Simulation summary

According to PBEsol+DMFT, Ti2MnPt2CoAl2 (C222) (C222 order) has a largest lasting moment of a d shell in the paramagnet of 0.921 μB, a largest instantaneous moment of a d shell of 1.819 μB and a mass enhancement of the quasiparticles of 2.089.
According to PBEsol+DMFT, HfNbPtS6 (hafnium niobium platinum sulfide) (P3m1) has a largest lasting moment of a d shell in the paramagnet of 0.225 μB, a largest instantaneous moment of a d shell of 1.683 μB and a mass enhancement of the quasiparticles of 1.163.